Computed values

According to PBEsol, NiBi2 [C2/m, monoclinic] (P = 0.5 GPa) has a lowest optical phonon frequency at Γ (imaginary shown as negative) of 58.73 cm^-1.
According to BLYP+D3(BJ), cubic perovskite CsYbCl3 [Pm-3m] (+2.4% uniaxial strain along [110]) has a cell volume per atom of 32.1 Å^3/atom.
According to SCAN, Ba2MgCd3Sb4 [C222, orthorhombic] (remark: doubtful: it includes the strain energy of another functional's geometry) has an E_form of -0.65 eV/atom.
According to LDA, K2TeBr4I2 [I4/m, tetragonal] (under biaxial strain of +1.5% in the (001) plane) has a calculated minimum direct energy gap of 2.101 eV.
According to r2SCAN, YSc2In2N5 [R-3m, rhombohedral] (under biaxial strain of -1.5% in the (0001) plane) has a calculated band gap Eg of 1.59 eV.
At the HSE06 level, Cu2HgSiSeTe3 [Cm, monoclinic] (-3.6% [100] uniaxial strain, lateral dimensions fixed) shows a calculated band gap Eg of 0.90 eV.
According to MACE-MPA-0 (machine-learned potential), LaCoPtAs2 [I-4m2] has a cell volume per atom of 18.7 Å^3/atom.
At the r2SCAN level, PtMn [Pm-3m] (on the lattice of NiMn) shows a total magnetic moment per atom of 2.25 μB per atom.